Formula	Functional	Remark	Result
the reaction MoO(NH)Cl2* → MoO(NH)Cl* + Cl* on Mo/N-terminated β-Mo2N(001)	RPBE//rev-vdW-DF2	this method puts whole depositions too far uphill	reaction energy (each species adsorbed separately) 0.28 eV
ionizing electron–Ni(CO)(N2) collision producing Ni(CO) + N2⁺ + 2e in the gas phase	ωB97M-V//ωB97X-D3(BJ)	not checked against measurements	thermochemical threshold energy at 0 K 16.98 eV